According to r2SCAN, La₂AsTe (No. 166) has a length of lattice vector a of 4.446 Å, a length of lattice vector c of 22.39 Å, a calculated density of 6.241 g cm⁻³, a nearest-neighbor distance averaged over all atoms of 3.118 Å and a shortest interatomic distance d_min of 3.059 Å.